- La₂Ru₃Si₅ in No. 128: r2SCAN closest Ru–Si contact distance 2.43 Å, closest La–Si contact distance 2.93 Å
- C₁₁H₁₈N₄O₅SZn in No. 2: r²SCAN+rVV10 closest H–O contact distance 0.98 Å, closest N–H contact distance 1.03 Å, closest H–C contact distance 1.09 Å, closest N–C contact distance 1.34 Å, NN C–C separation 1.40 Å, closest O–S contact distance 1.45 Å
- CuSO₄ in No. 2: r2SCAN closest S–O contact distance 1.48 Å, closest Cu–O contact distance 1.90 Å
- C₈H₁₂O₄S in No. 4: r²SCAN+rVV10 closest C–H contact distance 1.09 Å, closest C–O contact distance 1.21 Å, closest C–S contact distance 1.80 Å
- TaNbMo₂ in No. 123: r2SCAN closest Nb–Mo contact distance 2.79 Å, closest Ta–Mo contact distance 2.79 Å
- BaMg2Bi2 in I4/mmm: r²SCAN+rVV10 closest Mg–Bi contact distance 2.95 Å, closest Ba–Bi contact distance 3.79 Å
- Y₂Sc in No. 160: r2SCAN closest Y–Sc contact distance 3.41 Å
- (NH4)4P2O7 in C2/c: r²SCAN+rVV10 closest N–H contact distance 1.03 Å, closest P–O contact distance 1.52 Å
- Zr2IrIn in P4/mmm: r2SCAN closest Zr–Ir contact distance 2.84 Å, NN In–In separation 3.07 Å
- Pd4AlSi in Pnma: r2SCAN closest Pd–Si contact distance 2.32 Å, closest Pd–Al contact distance 2.50 Å
- SrCaSn2Te4 in P2/m: r²SCAN+rVV10 closest Sn–Te contact distance 3.17 Å, closest Ca–Te contact distance 3.21 Å, closest Sr–Te contact distance 3.28 Å
- K₂NaNbSe₄ in No. 121: r²SCAN+rVV10 closest Nb–Se contact distance 2.42 Å, closest Na–Se contact distance 2.94 Å, closest K–Se contact distance 3.29 Å